{"compound": "OH-terminated amorphous SiO2 (4.1 OH nm⁻²)", "system": "surface O atom (bonded to Si, and to C of the adsorbate; accepting an H bond from O; 0.4 Å below the adsorbate-free surface's top heavy atom) beside reacted CH2 (turned into CH3 (with H from the slab, on O)), coverage 0.69 per nm²", "method": "r2SCAN on r2SCAN+rVV10 geometries", "remark": "one small patch, and a learned potential made the glass; the surface is metastable, as it has a lower form; other products may be lower", "atoms-in-molecules (AIM) charge on O in the ground state [e]": -1.39, "Bader charge on O in the core-hole state, including the charge of the hole [e]": -0.78}
{"compound": "aminated (001)-oriented monoclinic HfO2 with surface densities of 3.8 nm⁻² for bridging NH2 and 3.8 nm⁻² for bridging OH", "system": "O atom (in ClMoO2; bonded to Mo, and to Hf of the surface) of the adsorbed product of the step N-H* + MoO2Cl2 → N-MoO2Cl* + HCl, coverage 0.95 per nm²", "method": "r2SCAN on r2SCAN+rVV10 geometries", "remark": "the surface is metastable, as it has a lower form; the product may have lower forms", "atoms-in-molecules (AIM) charge on O in the ground state [e]": -1.00, "Bader charge on O in the core-hole state, including the charge of the hole [e]": -0.67, "adsorbate Bader electron gain in the core-hole state (overstates charge transfer)": 0.40}
{"compound": "alpha-Al2O3", "system": "Ga_Al center, charge 0, atom: O with 3 Al at 1.85 to 1.97 Å and 1 Ga at 1.90 Å, 1.9 Å from the defect", "method": "r2SCAN meta-GGA", "QTAIM atomic charge of O in the ground state [e]": -1.57, "Bader charge difference Δq of O (defective minus pristine crystal) [e]": 0.11}